We ran r2SCAN on TiN (Fm-3m, #225) (sheared along [100] on (001), cell otherwise free to relax) and found that its Ti-N bond length (most elongated bond of this type) under a shear strain of 17.5% is 2.175 Å, its Ti-N bond length (most elongated bond of this type) under a shear strain of 21% is 2.209 Å, its Ti-N bond length (most elongated bond of this type) under a shear strain of 24.5% is 2.252 Å, its Ti-N bond length (most elongated bond of this type) under a shear strain of 28% is 2.312 Å, its Ti-N bond length (most elongated bond of this type) under a shear strain of 31.5% is 2.391 Å and its Ti-N bond length (most elongated bond of this type) under a shear strain of 35% is 2.494 Å.